Rb2NaMnO4 (P2_1/m) was studied in r2SCAN+U shifted to the HSE06 gap, where its refractive index at 589 nm (along b) equals 1.79, its refractive index at 589 nm (along a) equals 1.80 and its refractive index at 589 nm (along c) equals 1.83.

Within r2SCAN, La2Au4ZnSn (P-3m1) is found to have an interband ε2 (0.5 eV) of 63, an interband ε2 (0.75 eV) of 46, an interband ε2 (1 eV) of 33, an interband ε2 (1.25 eV) of 18, an interband ε2 (1.5 eV) of 14 and an interband ε2 (2 eV) of 14.

Within r2SCAN, TaPdAu (Imm2) is found to have a colour CIELAB (L*) of 77, a colour CIELAB (a*) of 1, a colour CIELAB (b*) of 3 and a colour CIELAB (C*) of 3.

Within r2SCAN, Nb3Mo4 (I4/mmm) is found to have a width of hyperbolic range of 0.00 eV and a mean interband ε2 from 800 to 2500 nm of 36.

BSeS (P-1) was studied in r2SCAN+rVV10, where its hole mass (at 27° from [10−1]) equals 0.35 m_e, its hole mass (at 16° from [1−11]) equals 2.1 m_e and its hole mass (at 19° from b) equals 7.0 m_e.

Within r2SCAN, CsTlPb (Cm) is found to have a colour CIELAB (L*) of 73, a colour CIELAB (a*) of 0.00, a colour CIELAB (b*) of 3 and a colour CIELAB (C*) of 3.

ZrNb2W (P4/mmm) was studied in r2SCAN, where its permittivity at 633 nm (ε1) equals -5.1 and its permittivity at 633 nm (ε2) equals 25.

Within r2SCAN, BiSF (P6_3/mmc) is found to have a mean Bader basin volume (Bi) of 20.3 Å³, a mean Bader basin volume (S) of 31.0 Å³ and a mean Bader basin volume (F) of 13.8 Å³.

Within r2SCAN shifted to the HSE06 gap, K2SrBe2Cl8 (R-3m) is found to have an onset of direct absorption at 1 per μm of 6.61 eV, a theoretical onset above band gap of 0.14 eV, an onset of direct absorption at 10 per μm of 7.68 eV, a direct absorption at 589 nm of 0.00 per μm and an efficiency of an ideal solar cell 0.5 μm thick by direct absorption of 0.0 %.

C12H8MnN4S2 (C2/c) was studied in r2SCAN+rVV10, where its elastic constant (C46) equals -5.1 GPa.

Cr2Rh6Ir (C2/m) was studied in r2SCAN, where its magnetic moment equals 0.32 μB per atom.

Ti2NiSb (P2_1/m) was studied in r2SCAN, where its electrons per atom (filled shells, Ti 3d) equals 3.0, its band centre from the Fermi level (filled shells, Ti 3d) equals -1.79 eV, its electrons per atom (filled shells, Ni 3d) equals 8.8, its band centre from the Fermi level (filled shells, Ni 3d) equals -2.59 eV, its electrons per atom (filled shells, Sb 5s) equals 1.6 and its band centre from the Fermi level (filled shells, Sb 5s) equals -10.49 eV.